Formula; Case; Method; Remark; Result
amorphous Ga2O3; Ga atom (bonded to 6 O at 1.87 to 2.22 Å), defect-free, quenched sample 8; r2SCAN; "such values missed their lab check; a learned potential made the glass"; "⁷¹Ga QCC (C_Q) 9.0 MHz; asymmetry η_Q of the quadrupole coupling tensor 0.84"
amorphous In-Ga mixed oxide with a molar In-to-Ga ratio of 1:5; "Ga atom (neighbours O at 1.89, 1.94, 1.97 and 2.04 Å; H at 1.58 Å; nearest metal Ga at 2.96 Å; 1.58 Å from the defect) at interstitial H (charge -1; as H on metal; nearest metals Ga at 1.6 Å, Ga at 1.9 Å, Ga at 2.6 Å, Ga at 2.9 Å and Ga at 3.0 Å)"; r2SCAN; "such values missed their lab check; a learned potential made the glass; usually not the lowest form at this charge"; "⁷¹Ga QCC (C_Q) -22.2 MHz; asymmetry η_Q of the quadrupole coupling tensor 0.72"
amorphous In-Ga-Zn oxide (In:Ga:Zn = 2:3:1); "Ga atom (bonded to 4 O; 3.43 Å from the defect) at an O vacancy with one H 2.0 Å away (charge -1; as H on metal; the missing O was bonded to 1 In and 2 Ga; the metals nearest to the vacant site are In at 1.5 Å, Ga at 2.0 Å, Ga at 2.6 Å, Zn at 3.3 Å and Ga at 3.4 Å)"; r2SCAN; "such values missed their lab check; a learned potential made the glass; it may ionize in a larger cell; metals trap two of the electrons, and in HSE06 such forms are almost never as stable as charge +1"; "⁷¹Ga QCC (C_Q) 9.5 MHz; asymmetry η_Q of the quadrupole coupling tensor 0.86"
amorphous Ga-Zn mixed oxide with a molar Ga-to-Zn ratio of 5:1; "Ga atom (bonded to 4 O; to 5 O without the defect; 3.24 Å from the defect) at an O vacancy (charge +2; the missing O was bonded to 3 Ga and 1 Zn; nearest metals Zn at 2.3 Å, Ga at 2.4 Å, Ga at 2.5 Å, Ga at 2.6 Å and Ga at 3.2 Å)"; LAK on r²SCAN geometries; "such values missed their lab check; a learned potential made the glass; includes a lasting rearrangement of the glass; the sign means little, as η is near 1"; ⁷¹Ga QCC (C_Q) 19.7 MHz
non-crystalline In–Ga–Zn oxide with [In]:[Ga]:[Zn] = 1:1:2; "Ga atom (bonded to 4 O; 3.05 Å from the defect) at interstitial H (charge -1; as a hydroxyl; nearest metals Ga at 2.3 Å, Zn at 2.4 Å, In at 3.0 Å, Ga at 3.1 Å and In at 3.1 Å)"; r2SCAN; "such values missed their lab check; a learned potential made the glass; it may ionize in a larger cell; metals trap two of the electrons, and in HSE06 such forms are almost never as stable as charge +1; the sign means little, as η is near 1"; "⁷¹Ga QCC (C_Q) -13.7 MHz; asymmetry η_Q of the quadrupole coupling tensor 0.91"
amorphous Ga-Zn mixed oxide with a molar Ga-to-Zn ratio of 2:1; "Ga atom (bonded to 4 O; 2.63 Å from the defect) at interstitial H (charge +1; as a hydroxyl; nearest metals Ga at 2.2 Å, Ga at 2.4 Å, Ga at 2.6 Å, Ga at 3.1 Å and Zn at 3.3 Å)"; LAK on r²SCAN geometries; "such values missed their lab check; a learned potential made the glass; the sign means little, as η is near 1"; ⁷¹Ga QCC (C_Q) 22.3 MHz
amorphous In-Ga mixed oxide with a molar In-to-Ga ratio of 2:1; "Ga atom (bonded to 5 O; 3.31 Å from the defect) at interstitial H (charge -1; as H on metal; nearest metals Ga at 1.7 Å, In at 2.2 Å, In at 2.8 Å, Ga at 2.9 Å and Ga at 3.1 Å)"; LAK on r²SCAN geometries; "such values missed their lab check; a learned potential made the glass; the structure isn't a minimum in HSE06; usually not the lowest form at this charge"; ⁷¹Ga QCC (C_Q) -15.5 MHz
amorphous In-Ga mixed oxide with a molar In-to-Ga ratio of 1:1; "Ga atom (neighbours O at 1.82, 1.84 and 1.88 Å; H at 1.56 Å; nearest metal Ga at 2.98 Å; 1.56 Å from the defect) at an O vacancy holding one H (charge -1; as H on metal; the missing O was bonded to 2 In and 1 Ga; nearest metals Ga at 1.9 Å, In at 2.3 Å, In at 2.5 Å, In at 3.6 Å and Ga at 3.7 Å)"; HSE06 on r²SCAN geometries; "such values missed their lab check; a learned potential made the glass; it may ionize in a larger cell; metals trap two of the electrons, and in HSE06 such forms are almost never as stable as charge +1"; "⁷¹Ga QCC (C_Q) -22.2 MHz; asymmetry η_Q of the quadrupole coupling tensor 0.69"
amorphous In-Ga mixed oxide with a molar In-to-Ga ratio of 1:2; "Ga atom (bonded to 4 O; to 5 O without the defect; 2.40 Å from the defect) at an O vacancy (charge +2; the missing O was bonded to 2 In and 2 Ga; nearest metals Ga at 2.3 Å, In at 2.4 Å, Ga at 2.4 Å, In at 2.4 Å and Ga at 3.3 Å)"; HSE06 on r²SCAN geometries; "such values missed their lab check; a learned potential made the glass"; ⁷¹Ga QCC (C_Q) 4.3 MHz
non-crystalline In–Ga–Zn oxide with [In]:[Ga]:[Zn] = 3:2:1; "Ga atom (bonded to 4 O; 2.94 Å from the defect) at an O vacancy (charge +2; the missing O was bonded to 1 In and 2 Ga; nearest metals Ga at 1.7 Å, In at 2.4 Å, Ga at 2.9 Å, Ga at 3.0 Å and In at 3.4 Å)"; r2SCAN; "such values missed their lab check; a learned potential made the glass; includes a lasting rearrangement of the glass; the sign means little, as η is near 1"; "⁷¹Ga QCC (C_Q) -12.8 MHz; asymmetry η_Q of the quadrupole coupling tensor 0.96"
amorphous Ga-Zn oxide (Ga:Zn = 1:1); "Ga atom (bonded to 5 O; 2.45 Å from the defect) at an O vacancy holding two H (charge +2; as one H on metal and a hydroxyl; the missing O was bonded to 2 Ga and 1 Zn; nearest metals Ga at 1.7 Å, Ga at 1.9 Å, Zn at 2.3 Å, Zn at 2.7 Å and Ga at 3.4 Å)"; HSE06 on r²SCAN geometries; "such values missed their lab check; a learned potential made the glass"; ⁷¹Ga QCC (C_Q) -20.0 MHz
non-crystalline In–Ga–Zn oxide with [In]:[Ga]:[Zn] = 1:3:6; "Ga atom (with a share of the trapped electrons; neighbours O at 1.86, 1.91 and 1.93 Å; nearest metal Ga at 2.43 Å; 2.82 Å from the defect) at an O vacancy holding one H (charge -1; as H on metal; the missing O was bonded to 1 Ga and 3 Zn; nearest metals Zn at 1.9 Å, Zn at 2.0 Å, Ga at 2.1 Å, Zn at 2.7 Å and Ga at 2.8 Å)"; r2SCAN; "such values missed their lab check; a learned potential made the glass; metals trap two of the electrons, and in HSE06 such forms are almost never as stable as charge +1"; "⁷¹Ga QCC (C_Q) 22.3 MHz; asymmetry η_Q of the quadrupole coupling tensor 0.11"
amorphous In-Ga-Zn oxide (In:Ga:Zn = 1:2:1); "Ga atom (bonded to 4 O; 2.52 Å from the defect) at interstitial H (charge +1; as a hydroxyl; nearest metals Ga at 2.5 Å, Ga at 2.5 Å, Zn at 2.9 Å, In at 3.0 Å and In at 3.9 Å)"; LAK on r²SCAN geometries; "such values missed their lab check; a learned potential made the glass"; ⁷¹Ga QCC (C_Q) 21.4 MHz
amorphous Ga-Zn mixed oxide with a molar Ga-to-Zn ratio of 1:2; "Ga atom (bonded to 4 O; 2.89 Å from the defect) at an O vacancy holding two H (charge +2; as one H on metal and a hydroxyl; the missing O was bonded to 1 Ga and 3 Zn; nearest metals Zn at 1.7 Å, Zn at 2.0 Å, Zn at 2.9 Å, Ga at 3.0 Å and Zn at 3.1 Å)"; HSE06 on r²SCAN geometries; "such values missed their lab check; a learned potential made the glass; includes a lasting rearrangement of the glass"; ⁷¹Ga QCC (C_Q) -14.8 MHz
a-InGaZnO4 model prepared by cooling at 270 K/ps; "Ga atom (bonded to 5 O; 3.99 Å from the defect) at an O vacancy with one H 2.1 Å away (charge -1; as H on metal; the missing O was bonded to 1 Ga and 3 Zn; the metals nearest to the vacant site are Ga at 1.7 Å, Zn at 1.8 Å, Zn at 2.0 Å, Zn at 2.6 Å and Zn at 2.7 Å)"; HSE06 on r²SCAN geometries; "such values missed their lab check; a learned potential made the glass; it may ionize in a larger cell; metals trap two of the electrons, and in HSE06 such forms are almost never as stable as charge +1; includes a lasting rearrangement of the glass"; ⁷¹Ga QCC (C_Q) 15.5 MHz
non-crystalline In–Ga–Zn oxide with [In]:[Ga]:[Zn] = 1:4:1; "Ga atom (with a share of the trapped electrons; neighbours O at 1.93, 1.93 and 1.94 Å; nearest metal Zn at 2.47 Å; 1.46 Å from the defect) at an O vacancy (charge 0; the missing O was bonded to 2 Ga and 1 Zn; nearest metals Zn at 1.3 Å, Ga at 1.5 Å, Ga at 2.9 Å, Ga at 3.2 Å and Ga at 3.3 Å)"; HSE06 on r²SCAN geometries; "such values missed their lab check; a learned potential made the glass"; "⁷¹Ga QCC (C_Q) -27.3 MHz; asymmetry η_Q of the quadrupole coupling tensor 0.37"